First-principles data

TlAsTe2 (R3m) by DFT (PBEsol) => elastic modulus C44 23.97 GPa, ν_VRH 0.282, polycrystalline longitudinal elastic wave velocity v_l 2.963 km/s, transverse acoustic velocity v_T in polycrystalline form 1.633 km/s, Debye temperature (elastic) 175.2 K
Y3CuAg2 (P4/mmm) by PET-OMAD-S (machine-learned potential) => elastic modulus C44 36.00 GPa, ν_VRH 0.315, polycrystalline longitudinal elastic wave velocity v_l 3.976 km/s, transverse acoustic velocity v_T in polycrystalline form 2.065 km/s, Debye temperature (elastic) 245.6 K
BaPtO3 (P63mc) by r2SCAN meta-GGA => elastic modulus C44 10.55 GPa, ν_VRH 0.329
Sr4PbS5 (I4/m) by PET-OMat-S (machine-learned potential) => elastic modulus C44 23.92 GPa, ν_VRH 0.239, polycrystalline longitudinal elastic wave velocity v_l 4.595 km/s, transverse acoustic velocity v_T in polycrystalline form 2.691 km/s, Debye temperature (elastic) 293.5 K
AuAg2In (P-3m1) by PET-OMat-S (machine-learned potential) => elastic modulus C44 26.53 GPa, ν_VRH 0.435, polycrystalline longitudinal elastic wave velocity v_l 2.825 km/s, transverse acoustic velocity v_T in polycrystalline form 0.961 km/s, Debye temperature (elastic) 120.8 K
Ru5Co7 (P3m1) by MACE-MPA-0 (machine-learned potential) => elastic modulus C44 99.86 GPa, ν_VRH 0.274
AgAl6 (R-3m) by EAM (force field) => elastic modulus C44 25.35 GPa, ν_VRH 0.355, polycrystalline longitudinal elastic wave velocity v_l 5.625 km/s, transverse acoustic velocity v_T in polycrystalline form 2.667 km/s, Debye temperature (elastic) 350.0 K
half-Heusler TiNiGe (F-43m) by DFT (PBEsol) => elastic modulus C44 100.5 GPa, ν_VRH 0.262, polycrystalline longitudinal elastic wave velocity v_l 6.443 km/s, transverse acoustic velocity v_T in polycrystalline form 3.660 km/s, Debye temperature (elastic) 495.9 K